DFT results

ZrHf2B6 (P6/mmm) by r2SCAN-L => calculated band gap 0.00 eV
ScPbIO6 (P312) by WC => lowest optical phonon at the zone centre (negative if imaginary) 65.87 cm⁻¹